DFT results

triclinic magnesium iron oxide Mg10FeO11 (P-1) by r2SCAN+U -> volume 9.4 Å³/atom